DFT results

| compound | system | method | remark | fragmentation energy at 0 K [eV] |
|---|---|---|---|---|
| gas-phase dissociation AlCl2(dmae)⁻ → AlCl(dmae)⁻ + Cl | dmae: 2-dimethylaminoethoxo | ωB97M-V//ωB97X-D3(BJ) | not checked against measurements; the ion is at best metastable; a dipole-bound anion wouldn't show in this basis | 3.80 |
| Sn(NH2)⁻(g) → Sn(g) + NH2⁻(g) | - | ωB97M-V//ωB97X-D3(BJ) | not checked against measurements; an atom's spin-orbit lowering may be too small | 2.87 |
| gas-phase dissociation SiMe2(NEt2)⁻ → SiMe2⁻ + NEt2 | - | ωB97M-V//ωB97X-D3(BJ) | not checked against measurements | 3.35 |
| removal of one neutral oxygen atom from gaseous MoO3⁻ to leave MoO2⁻ | - | ωB97M-V//ωB97X-D3(BJ) | not checked against measurements | 6.86 |
| reaction SeH(CF3)⁺(g) → Se(CF3)(g) + H⁺(g) | - | ωB97M-V//ωB97X-D3(BJ) | not checked against measurements | 6.75 |
| gas-phase dissociation Hf(NMe2)2(OiPr)⁻ → Hf(NMe2)2 + OiPr⁻ | - | ωB97M-V//ωB97X-D3(BJ) | not checked against measurements | 3.42 |
| gas-phase dissociation NiCl2(py)⁺ → NiCl2 + pyridine⁺ | py: pyridine | ωB97M-V//ωB97X-D3(BJ) | not checked against measurements; a ground state's spin is unsure; spin-contaminated | 0.99 |
| gas-phase dissociation WCl5(OEt)⁺ → WCl5 + OEt⁺ (rearranged) | - | ωB97M-V//ωB97X-D3(BJ) | not checked against measurements; the ion is at best metastable | -0.79 |
| gas-phase dissociation Ir(MeCp)(C2H4)⁺ → Ir(C2H4)⁺ + MeCp | - | ωB97M-V//ωB97X-D3(BJ) | not checked against measurements | 4.66 |
| gas-phase dissociation BH(OtBu)⁻ → BH + OtBu⁻ | - | ωB97M-V//ωB97X-D3(BJ) | not checked against measurements | 3.39 |
| removal of one neutral fluorine atom from PtOF⁺ in vacuum to leave PtO⁺ | - | ωB97M-V//ωB97X-D3(BJ) | not checked against measurements | 2.66 |
| reaction NbF2Cl⁺(g) → NbFCl(g) + F⁺(g) | - | ωB97M-V//ωB97X-D3(BJ) | not checked against measurements | 14.96 |